Calculated properties

1. ScInO3 in Pna21: r²SCAN+D3(BJ)-ATM enthalpy of formation -2.8 eV atom⁻¹
2. ZrAu3 in I4/mmm: r2SCAN enthalpy of formation -0.5 eV atom⁻¹
3. TiSi$_3$C$_4$ in P$\bar{4}$m2: GLLB-SC (remark: doubtful) electron effective mass 0.40 mₑ
4. Cd4SnSiO8 in F-43m: rMS-RPBEl volume 13 Å³ per atom